DFT results

r²SCAN+rVV10 run on (B2O3)0.65(Al2O3)0.35 glass (remark: a learned potential made the glass) finished: mass density ρm = 2.225 g/cm3, Young's modulus = 56.6 GPa, average cation coordination = 3.53, mean bond distance = 1.560 angstrom, formation energy relative to the pure elements = -2.73 eV/atom
r²SCAN+rVV10 run on (SiO2)0.61(Al2O3)0.22(CaO)0.171 glass (remark: a learned potential made the glass) finished: mass density ρm = 2.659 g/cm3, Young's modulus = 81.9 GPa, average cation coordination = 4.43, mean bond distance = 1.845 angstrom, formation energy relative to the pure elements = -3.11 eV/atom
r²SCAN+rVV10 run on amorphous Zr62La38 oxynitride with 22% N (remark: a learned potential made the glass) finished: mass density ρm = 5.702 g/cm3, Young's modulus = 104 GPa, average cation coordination = 6.15, mean bond distance = 2.285 angstrom, formation energy relative to the pure elements = -3.21 eV/atom
r²SCAN+rVV10 run on (ZnO)0.462(SiO2)0.308(WO3)0.205(Ga2O3)0.026 glass (remark: a learned potential made the glass) finished: mass density ρm = 4.701 g/cm3, Young's modulus = 61.7 GPa, average cation coordination = 4.34, mean bond distance = 1.839 angstrom, formation energy relative to the pure elements = -2.24 eV/atom
r2SCAN run on non-crystalline W65B35 (remark: a learned potential made the glass) finished: mass density ρm = 16.19 g/cm3, CN_avg = 11.5, mean bond distance = 2.622 angstrom, formation energy relative to the pure elements = 0.0529 eV/atom
r²SCAN+rVV10 run on amorphous As26Se41S33 (remark: a learned potential made the glass) finished: mass density ρm = 3.675 g/cm3, Young's modulus = 14.2 GPa, CN_avg = 2.26, mean bond distance = 2.324 angstrom, formation energy relative to the pure elements = 0.00990 eV/atom
r²SCAN+rVV10 run on (HfO2)0.667(Lu2O3)0.333 glass (remark: a learned potential made the glass) finished: mass density ρm = 9.195 g/cm3, Young's modulus = 132 GPa, average cation coordination = 6.16, mean bond distance = 2.169 angstrom, formation energy relative to the pure elements = -3.74 eV/atom
r²SCAN+rVV10 run on (SiO2)0.895(Al2O3)0.105 glass (remark: a learned potential made the glass) finished: mass density ρm = 2.299 g/cm3, Young's modulus = 73.9 GPa, average cation coordination = 4.00, mean bond distance = 1.640 angstrom, formation energy relative to the pure elements = -2.99 eV/atom